Crystal	Symmetry	Method	Remark	Debye velocity vD [km s⁻¹]	Longitudinal sound velocity along the fastest direction [km s⁻¹]	Slowest speed of sound in any crystal direction [km s⁻¹]	Longitudinal acoustic impedance of the polycrystalline aggregate [MRayl]	Cahill minimum thermal conductivity κ_min at 300 K [W/m·K]
wurtzite BeO	P63mc	r2SCAN	-	8.19	12.86	7.00	36.9	1.95
ThNi2Ir3	P6/mmm	r2SCAN	metallic, and in good metals electrons carry most of the heat	2.76	5.00	2.28	77.0	0.78
caesium uranate	I4/mmm	r2SCAN	-	2.00	4.61	1.31	22.7	0.52
Pd2Ni	Immm	PBEsol	metallic, and in good metals electrons carry most of the heat	2.75	5.53	1.74	58.1	0.89
Al2CuPN4	I-42m	r2SCAN	-	5.82	10.14	4.18	40.2	1.61
chalcopyrite zinc tin nitride	-	r2SCAN+rVV10	-	3.53	6.65	2.25	40.0	1.06